Computed values

compound  method  Si-O bond energy [eV]  reaction energy with an F atom [eV]  reaction energy with a CF radical [eV]
compound F2(HO)Si–OH  CCSD(T) at the basis limit  6.064  -1.129  -2.155
compound (H3C)3Si–OCH3  CCSD(T) at the basis limit  5.185  -1.795  -3.435